Compound; Symmetry; Theory; net magnetization [Bohr magnetons per atom]
SnCdCu2Se3S; Cm; r²SCAN+rVV10; 0.0